At the r2SCAN+rVV10//rev-vdW-DF2 level, surface-bound CH3CH2CH2CH on silicon-terminated C54-TiSi2(111) (remark: the same calculation in rev-vdW-DF2 missed its lab check) shows a formation energy referenced to gas-phase CH4 and H2 of 2.95 eV.
At the ωB97M-V/SMD//B3LYP-D4 level, TS2 for cleavage of the Si–N bond of Si(NHSiH3)3–NH2 (silicon nitride cluster model) by aqueous HF (3 further explicit waters, etchant at 1 mol/L, associative path; at this point: Si-N breaks) shows a Wiberg bond order between the central Si and the leaving N of 0.12, a charge of the central Si in Knizia's intrinsic atomic orbital scheme of 1.81 e and a net atomic charge of the leaving N from IAO population analysis of -0.83 e.
According to r2SCAN+rVV10, AlN (wurtzite), Zn content 16.7% and Hf content 16.7% of cation sites ((0001) film at +2% biaxial strain, one quasi-random Al32Zn8Hf8N48 cell) (remark: not checked against measurements) has a piezoelectrically stiffened longitudinal sound velocity along the c axis of 7.29 km s⁻¹.
At the r2SCAN on r2SCAN+rVV10 geometries level, a surface Ir atom (bonded to O and 9 Ir, and to S of the adsorbate; 1.1 Å below the adsorbate-free surface's top heavy atom; one of 2 alike) beside adsorbed atomic S on Ir(111)-(2×2) with 0.25 ML of O in fcc sites (coverage 0.98 per nm²) shows a ground-state QTAIM charge of Ir of 0.28 e and a Bader charge of Ir with the core hole (hole charge included) of 0.12 e.
At the rev-vdW-DF2 level, *CCHCHC(C)O → *CCHCHCC + *O over Rh(211) (remark: not checked against measurements) shows a surface reaction energy ΔE, each adsorbate in its own cell of 0.11 eV.
According to rev-vdW-DF2//r2SCAN+rVV10, the reaction Ru(C6H6)(chd) → Ru(chd)* + C6H6* (Ru(C6H6)(chd) = (benzene)(1,3-cyclohexadiene)ruthenium) at a full inhibitor layer of acetylacetone (enol) (bound by Hacac → C5H7O2* + ½ H2; 3.4 per nm²), less one molecule per cell, on bare (100) face of TiN (1.78 nm² cell) (remark: not checked against measurements; from a constrained structure, not a true saddle) has a saddle-point energy relative to the isolated reactants of 1.19 eV and a shift of the transition-state energy by the inhibitor, inhibited less uninhibited surface, each at its best site of 1.88 eV.
At the LC-ωPBE-D3(BJ)/SMD//B3LYP-D4 with no outer waters level, the aqueous conversion of [NiF(OH)(H2O)4] (octahedral, triplet) to [NiF(OH)(H2O)3] (square pyramidal, triplet) (balanced by liquid water) (remark: not checked against measurements) shows a Gibbs energy change under standard-state conditions at 25 °C of 5.3 kJ/mol.
At the hybrid DFT (HSE06) level, an Au substitutional on In in InP (net spin 2 μB at charge 0 and 1 μB at charge -1) (remark: the spin is unsure; from an extrapolated curve; such barriers missed their lab check, and real ones can be far lower) shows a ΔE_b for electron capture, q = 0 (classical, from potential energy curves along the configuration coordinate) of 0.98 eV and a classical hole capture barrier at charge -1 from the configuration coordinate diagram of 0.21 eV.
According to r2SCAN+rVV10, Hf0.5Zr0.5O2 in the tetragonal P42/nmc structure with Ba replacing 6.25% of the cations, charge-balanced by vacancies on 3.12% of the O sites (clamped to the polar phase's (111) plane at -2% biaxial strain, in its own lowest orientation, one quasi-random Hf15Zr15Ba2O62 cell) (remark: not checked against measurements; the tetragonal cell is distorted, and is tetragonal only on average) has a shortest lattice parameter of the pseudocubic cell of 5.106 Å, an intermediate pseudocubic lattice constant of 5.117 Å and a maximum pseudocubic lattice parameter of 5.210 Å.
At the ωB97M-V/C-PCM//B3LYP-D4 with no outer waters level, [Ag(H2O)5]⁺(aq) + C3H4N2(aq) ⇌ [Ag(C3H4N2)(H2O)2]⁺(aq) + 3 H2O (ligand, in any protonation state: imidazole) (remark: the same calculation in ωB97M-V/SMD missed its lab check; a structure keeps a stray imaginary mode) shows a log K for binding at 25 °C of 4.7.
According to ωB97M-V//r2SCAN+rVV10, the reaction Ni(acac)2* → Ni(acac)2(g) at the added Ni atom (originally bonded to 4 Cl) on NiCl2(10-14) with a single NiCl2 unit added (1.44 nm² cell) (remark: not checked against measurements; another spin state is close in energy) has an energy change on desorption of the etch product of 2.15 eV.
At the r2SCAN molecular dynamics level, one impact of a neutral 15 eV He atom on pristine tungsten (100) surface (incident along the normal, on a line that passes 1.45 Å from W at the top and 1.35 Å from W 1.5 Å below the top, slab at 0 K, depths below the host's highest atom, negative above it) (remark: one trajectory, not a mean) shows a total kinetic energy of the slab atoms after 16.2 fs of 0.08 eV, a total kinetic energy of the slab atoms after 19.6 fs of 0.19 eV, a total kinetic energy of the slab atoms after 27.5 fs of 0.68 eV, a total kinetic energy of the slab atoms after 45.3 fs of 2.35 eV, a total kinetic energy of the slab atoms after 85.5 fs of 2.63 eV and a total kinetic energy of the slab atoms after 164.5 fs of 2.66 eV.
According to harmonic transition-state theory on optB88-vdW//rev-vdW-DF2, hydrogen transfer from adsorbed SiH3F to the Si-terminated (10-11) surface of hexagonal MoSi2 to form adsorbed SiH2F (remark: the same calculation in rev-vdW-DF2 missed its lab check on barriers; the surface itself rearranges; a pose with a barely broken bond is lower; the saddle is mainly another motion than the bond's breaking) has a common logarithm of the rate constant of the back reaction in s⁻¹ per site, at 300 °C and unit coverages of 4.7.
At the transition-state theory on rev-vdW-DF2//r2SCAN+rVV10 level, HfCl4 adsorbed on a full inhibitor layer of 1,3-diisopropylimidazol-2-ylidene (bound by IiPr + H* → C9H17N2*; 0.7 per nm²) on amorphous SiO2 with 4.1 OH/nm² (1.45 nm² cell, gas at 10 Pa) (remark: not checked against measurements; one patch of a glass that a learned potential made; the slab has a lower form; with estimated vibrations) shows a log10 of the equilibrium fractional coverage by the intact molecule at 250 °C, ignoring reactions of 0.0.
According to ωB97X-D3(BJ), the transition state of the gas-phase ligand exchange Pt(acac)2 + AlH3 → PtH(acac) + AlH2(acac) (singlet path; acac: acetylacetonate) has a d(Pt–O) of the breaking bond of 2.00 Å, a breaking-bond Pt-O MBO of 0.73, a d(Al–H) of the breaking bond of 1.65 Å, a breaking-bond Al-H MBO of 0.76, a length of the forming Pt–H bond of 2.08 Å and a Pt–H Mayer bond order (forming bond) of 0.20.
According to RPBE//rev-vdW-DF2, adsorbed CH3C on the Al/Rh-terminated (110) surface of RhAl (1.01 nm² cell) (remark: not checked against measurements; at best metastable in rev-vdW-DF2; a forced packing, past saturation) has an integral formation energy per adsorbate at 11.9 nm⁻², CH4(g)/H2(g) references of 4.32 eV.
According to scalar-relativistic r2SCAN, an isolated pair of neutral V and Sb atoms (lowest electronic state found, spin-unrestricted) has an expectation value of the S² operator with the atoms 2 Å apart of 2.40, an expectation value of the S² operator with the atoms 2.2 Å apart of 2.85 and an expectation value of the S² operator with the atoms 2.4 Å apart of 3.27.
According to transition-state theory on r2SCAN+rVV10, tetrakis(tert-butoxo)hafnium adsorbed on a full inhibitor layer of (dimethylamino)trimethylsilane (bound by SiMe3(NMe2) + H* → SiC3H9* + C2H7N; 2.5 per nm²) on amorphous HfO2 with 6.7 OH/nm² (1.19 nm² cell, gas at 10 Pa) (remark: not checked against measurements; crowded by its periodic images; one patch of a glass that a learned potential made; with estimated vibrations) has a log10 of the equilibrium fractional coverage by the intact molecule at 250 °C, ignoring reactions of -8.5.
At the DFT (LDA) level, Sc-doped polar orthorhombic Hf0.5Zr0.5O2 (Pca2₁) with Sc on 6.25% of cation sites and charge-compensating vacancies on 1.56% of O sites ((111) film at 0% biaxial strain, one quasi-random Hf15Zr15Sc2O63 cell, uniform polarization reversal through the tetragonal structure) (remark: not checked against measurements) shows a polarisation switching barrier of 42.8 meV per formula unit, a reaction energy of polarization switching, E_final − E_initial, without dopant rearrangement of 5.6 meV per formula unit and a P_s along c (ΔP/2) of 52.6 μC cm⁻².
At the DFT (r2SCAN) level, a Zn atom (bonded to 3 O; to 4 O without the defect; 1.96 Å from the defect) at an O vacancy (charge 0; the missing O was bonded to 2 In, 1 Ga and 1 Zn; nearest metals In at 1.9 Å, Zn at 2.0 Å, Ga at 2.0 Å, In at 2.1 Å and Zn at 3.3 Å) in InGaZnO4 in the amorphous state (remark: such values missed their lab check; a learned potential made the glass) shows a ⁶⁷Zn NQCC (C_Q) of 29.5 MHz and an electric field gradient asymmetry parameter of 0.39.
At the RPBE//PBE0-D3(BJ) level, the gas-phase reaction Ir(EtCp)(cod) → Ir(EtCp) + cod (cod: 1,5-cyclooctadiene) (remark: not checked against measurements) shows a 298 K enthalpy of reaction of 398.9 kJ/mol.
At the PBE0-D3(BJ)/SMD//B3LYP-D4 level, the aqueous oxidation of the Si-Si bond of Si(OH)F-Si on an edge of a ten-atom cage cut from silicon and capped with H, as on a (100) face (a cluster model of silicon) by peracetic acid (3 further explicit waters, etchant at 1 mol/L, multistep oxidation) (remark: this method missed its lab check) shows a G_rel of the reactant complex (RC) at 25 °C, with the infinitely separated reactants set to zero of 13.1 kJ/mol, a Gibbs free energy of the first transition state (Si-O bond formation and H transfer) relative to the separated reactants at 25 °C of 49.2 kJ/mol, a Gibbs energy of the addition intermediate at 25 °C measured from the isolated reactants of 41.1 kJ/mol, a TS2 free energy relative to the sum of the isolated reactants (Si-O forms as Si-Si and O-O break with H transfer, T = 25 °C) of 62.0 kJ/mol and a ΔG of the product complex vs. separated reactants (25 °C) of -484.9 kJ/mol.
At the ωB97M-V//ωB97X-D3(BJ) level, the gas-phase ion-pair formation e⁻ + SiCpF → SiCp⁺ + F⁻ + e⁻ (remark: not checked against measurements) shows a thermochemical threshold E_th(0 K) of 7.84 eV.
According to DD-PBE0 on HSE06 geometries, a pair made of the Ga vacancy and an O substitutional on N in GaN (charge 0, spin 1, about Cs symmetry, nucleus: Ga with 4 N at 1.88 to 1.99 Å, 4.68 Å from the atom with the most spin) (remark: the ground state is unsure; the isotropic part lacks core polarization) has a Fermi contact term for ⁶⁹Ga of -11.3 MHz and an anisotropic part (A∥ − a_iso)/2 of the ⁶⁹Ga hyperfine interaction of 0.84 MHz.
According to hybrid DFT (HSE06), N on O's site in amorphous In-Ga oxide (In:Ga = 1:2) (mean over 3 sites with 1 In + 2 Ga around the replaced O) (remark: a learned potential made the glass; not checked against measurements, and a related check on crystals missed; a single hole may be bound too weakly) has a donor level (+/0) below E_c of 1.06 eV, an acceptor level (0/-) below E_c of 0.79 eV, a donor level (+/0) above E_v of 1.81 eV and an acceptor level (0/-) above E_v of 2.07 eV.
At the ωB97M-V/SMD//B3LYP-D4 with 12 explicit outer waters level, the loss of H⁺ and 2 H2O from [WO(O2)(OH)2(H2O)2] to form [WO2(O2)(OH)]⁻ in water (ligand, in any protonation state: peroxide) (remark: this method missed its lab check; the method's mean absolute error on like measurements is 1.6 log units) shows a negative base-10 logarithm of the acid dissociation constant at 25 °C of 5.3 and a standard reaction Gibbs energy at 25 °C of 30.5 kJ/mol.
At the transition-state theory with Eckart tunneling on CCSD(T)//ωB97X-D3(BJ) level, the gas-phase abstraction pathway from CoCl2 + SiH3 to CoCl + SiH3Cl (remark: not checked against measurements; in ωB97M-V at 300 °C it's limited by collisions, so only an upper bound; part of the path wasn't followed, so the barrier may be higher; overstated, as the saddle lies below the reactants; its basis overbinds saddles with such heavy atoms, so the barrier is probably too low) shows a log₁₀[k_∞(100 °C)/(cm³ molec⁻¹ s⁻¹)] of -9.4, a log₁₀[k_∞(200 °C)/(cm³ molec⁻¹ s⁻¹)] of -9.3, a log₁₀[k_∞(300 °C)/(cm³ molec⁻¹ s⁻¹)] of -9.3 and a log₁₀[k_∞(400 °C)/(cm³ molec⁻¹ s⁻¹)] of -9.2.
According to r2SCAN-D4//ωB97X-D3(BJ), the gas-phase ion-pair formation e⁻ + Ti(iPr)(OMe)3 → Ti(iPr)(OMe)2⁺ (rearranged) + OCH3⁻ + e⁻ (remark: not checked against measurements) has a thermochemical threshold E_th(0 K) of 8.89 eV.
At the DFT (LDA) level, Co at the Σ11 (113) symmetric tilt boundary about [1-10] in fcc Cu (substituting for Cu, 3.14 solute atoms per nm²) (remark: the solute's site lies off the boundary plane) shows a magnetic moment of the Co impurity of 1.02 μ_B.
At the rev-vdW-DF2 level, a 4-layer stack of InSe in AbbA BccB AbbA BccB stacking (sites lettered from the bottom, anions in capitals, doped by two symmetric gates, carriers at 300 K, atoms held fixed) (remark: not checked against measurements) shows a share of the doped holes in layer 3 from the bottom at p_2D = 1×10¹³ cm⁻² of 0.33, a share of the doped holes in layer 4 from the bottom at p_2D = 1×10¹³ cm⁻² of 0.17, a share of the doped holes in layer 1 from the bottom at p_2D = 0.3×10¹³ cm⁻² of 0.16, a share of the doped holes in layer 2 from the bottom at p_2D = 0.3×10¹³ cm⁻² of 0.33, a share of the doped holes in layer 3 from the bottom at p_2D = 0.3×10¹³ cm⁻² of 0.34 and a share of the doped holes in layer 4 from the bottom at p_2D = 0.3×10¹³ cm⁻² of 0.16.
According to DFT (r2SCAN), a Ga atom (bonded to 4 O at 1.83 to 1.87 Å) in amorphous InGaZnO_x (In/Ga/Zn molar ratio 2/1/3) (defect-free, quenched sample 1) (remark: such values missed their lab check; a learned potential made the glass) has a C_Q(⁷¹Ga) of 11.6 MHz and an electric field gradient asymmetry parameter of 0.57.
According to r2SCAN+rVV10, a free-standing ZrO2 slab (parent phase: polar orthorhombic Pca21, orientation: (011), cation layers: 8) (polar axis c, with 3 × (O replaced by NH) on each face per 38 Å² cell) (remark: the same calculation in HSE06 missed its lab check; it may have no barrier to the lower form; sensitive to the arrangement of H; only metastable; the k-mesh can miss a band edge) has an ionization energy from the bulk VBM at the positive polar surface of 5.04 eV and a depth of the bulk valence band maximum below the vacuum level of the negative polar face of 6.06 eV.